## CO adsorbed on the Si-terminated HfSi(210) surface (b < c < a)
rev-vdW-DF2 results
remark: this method missed its lab check on binding energies
harmonic free energy of adsorption at 10 Pa (200 °C): -0.23 eV
harmonic free energy of adsorption at 10 Pa (300 °C): 0.02 eV
harmonic free energy of adsorption at 10 Pa (400 °C): 0.26 eV

## a Ga vacancy near the interface of pseudomorphic Al0.25Ga0.75N on GaN(0001), 4.2 Å into the Al0.25Ga0.75N from interface 1, the Ga face, (0001), of GaN against Al0.25Ga0.75N, at a site bonded to 4 N
HSE06 results
remark: one site in one model; this method missed its lab check
transition level above valence band of Al0.25Ga0.75N (-1/-2): 1.94 eV
transition level below conduction band of Al0.25Ga0.75N (-1/-2): 1.77 eV
transition level above valence band of GaN (-2/-3): 2.18 eV
transition level below conduction band of GaN (-2/-3): 1.03 eV
transition level above valence band of Al0.25Ga0.75N (-2/-3): 2.36 eV
transition level below conduction band of Al0.25Ga0.75N (-2/-3): 1.36 eV